A full inhibitor layer of aniline (bound by aniline → C6H6N* + H*, opening a bond of the surface) on dried amorphous SiO2, with strained, exposed Si and 1.4 free OH per nm² (1.45 nm² cell, 1.4 molecules per nm²) was studied in HSE06-D3(BJ)//r²SCAN+rVV10 (remark: r2SCAN+rVV10 missed its lab check on layers' densities and losses; one more molecule would fit; one patch of a glass that a learned potential made; sensitive to the site; the slab has a lower form), where its mean reaction energy, ΔE<sub>rxn</sub>, per molecule equals -2.35 eV.